First-principles data

Within DFT-r2SCAN, the Ti_Ir-H_i pair in iridium [Fm-3m, no. 225] (cell with 108 lattice sites, defect–defect distance 2.04 Å, 4 bridging host atoms, H 5-fold coordinated to Ir) (remark: not checked against measurements) is found to have a binding energy (positive if they attract) of 0.164 eV.
one Nb atom on suspended single-layer 1T-PtSe2 with a closest-spaced pair of V_Se, one per face was studied in r²SCAN+rVV10 (remark: this method missed its lab check; may not be converged; a lower state that displaces an atom of the sheet isn't counted), where its binding energy (at its deepest site, against the free atom, positive if bound) equals 6.97 eV and its energy relative to bulk Nb (at its deepest site) equals -0.21 eV.
The Mn-O pair (Mn on Co's site and interstitial O) in Co [Fm-3m] (108-site supercell, 1.94 Å apart, sharing 4 host neighbours, O beside 5 Co) was studied in DFT-r2SCAN (remark: not checked against measurements; r2SCAN overstates cobalt's moment; the functionals find different magnetic states), where its binding energy (positive if they attract) equals 0.287 eV.
Interstitial carbon paired with off-centre substitutional fluorine on the molybdenum site in molybdenum [Im-3m, no. 229] (supercell of 108 sites, d(C–F) = 2.51 Å, no host neighbors in common, CN(C–Mo) = 5, CN(F–Mo) = 5) was studied in DFT-r2SCAN (remark: not checked against measurements; may include binding to the vacancy beside F; the interaction reaches far, so further shells and periodic images may matter), where its binding energy (positive if they attract) equals 1.535 eV.
Within HSE06+rVV10 on r²SCAN+rVV10 geometries, one Y atom on free-standing monolayer 1T-HfSe2 with two Se vacancies, one in each face and as close as they can be (remark: the same calculation in r2SCAN+rVV10 missed its lab check; the empty opening is metastable) is found to have a binding energy (at its deepest site, against the free atom, positive if bound) of 4.56 eV and an energy relative to an adatom on the pristine sheet (at its deepest site) of -0.42 eV.
Within PBEsol on rescaled r²SCAN geometries, the substitutional Zr-Cl pair (both on Cu sites) in copper [Fm-3m, no. 225] (108-atom host supercell) (remark: the same calculation in r2SCAN missed its lab check on indium's pairs in Cu and Ag) is found to have a binding energy (of the most stable configuration found, positive if they attract) of 0.336 eV.
single Cd atom on Se-deficient freestanding monolayer GaSe, one Se atom removed from the top surface was studied in HSE06+rVV10 on r²SCAN+rVV10 geometries (remark: the same calculation in r2SCAN+rVV10 missed its lab check; a lower state that displaces an atom of the sheet isn't counted), where its binding energy (at its deepest site, against the free atom, positive if bound) equals 0.35 eV and its energy relative to an adatom on the pristine sheet (at its deepest site) equals -0.17 eV.
The substitutional Al-Ti pair (both on Ru sites) in elemental ruthenium [P6_3/mmc, no. 194] (96-site supercell, pair separation 2.77 Å, lattice-site separation 2.65 Å, 4 common host neighbors) was studied in DFT-r2SCAN (remark: this method missed its lab check on indium's pairs in Cu and Ag; may not be converged with the k-mesh), where its binding energy (positive if they attract) equals -0.025 eV.
one Cr atom on suspended single-layer 1T-SnS2 with a closest-spaced pair of V_S, one per face was studied in HSE06+rVV10 on r²SCAN+rVV10 geometries (remark: the same calculation in r2SCAN+rVV10 missed its lab check; a lower state that displaces an atom of the sheet isn't counted), where its binding energy (at its deepest site, against the free atom, positive if bound) equals 3.19 eV and its energy relative to an adatom on the pristine sheet (at its deepest site) equals -0.39 eV.
The Cu_Rh-O_i pair in elemental rhodium [Fm-3m, no. 225] (cell with 108 lattice sites, defect–defect distance 3.17 Å, 2 bridging host atoms, O 4-fold coordinated to Rh) was studied in RPBE on rescaled r²SCAN geometries (remark: not checked against measurements), where its binding energy (positive if they attract) equals 0.048 eV.
Within RPBE on r²SCAN+rVV10 geometries, one Sr atom on free-standing monolayer h-BN with a four-atom hole (one N and its three neighbours) whose 6 rim atoms each carry one H (remark: the same calculation in r2SCAN+rVV10 missed its lab check) is found to have a binding energy (at its deepest site, against the free atom, positive if bound) of -0.11 eV, an energy relative to the free atom (at the transition state for passing through) of 2.09 eV, an energy relative to an adatom on the pristine sheet (at its deepest site) of -0.02 eV and an energy relative to an adatom on the pristine sheet (at the transition state for passing through) of 1.96 eV.